Simulation summary

formula; space group; system; lab value; theory; calculated band gap [eV]
chalcopyrite zinc silicon phosphide; -; -; band gap = 2.07 eV (chalcopyrite); PBEsol; 1.2
ZrMnGe; Pnma, orthorhombic; (010) slab, 7.4 Å thick; -; PBEsol+DMFT; 0.0
scandium oxychloride; Pmmn, orthorhombic; atomically thin sheet, 1 monolayer; -; HSE06+D3; 6.1
LaPd₄Sn₆; -; film with its surfaces parallel to the (001) planes, around 10 Å in thickness, indices relative to the ordered structure's axes, outermost Sn exchanged for Ge; -; PBEsol; 0.0